First-principles data

r²SCAN gives interstitial F next to interstitial O in diamond-cubic Ge (space group Fd-3m) (at the measured lattice, charge -1, Cs symmetry, local vibrational mode: the highest of 2, an asymmetric Ge-O-Ge stretch) (remark: the cell may be too small) a change in harmonic vibrational frequency upon ¹⁸O labeling of the ¹⁶O atom of the defect of -42.4 1/cm.
r2SCAN+rVV10//rev-vdW-DF2 predicts that the surface step SiH₄* + Cl* → SiH₃* + HCl* on the Si-terminated Mo₃Si(110) surface carrying 8.9 preadsorbed Cl per nm² (slab cell with a surface area of 1.35 nm²) (remark: the same calculation in rev-vdW-DF2 missed its lab check on clean surfaces' barriers; the layer rearranges into a higher form than its reference, and a lower one may exist) has an energy barrier measured from the isolated adsorbed reactants of 2.22 eV and an Ea,rev (from separately adsorbed products) of 1.77 eV.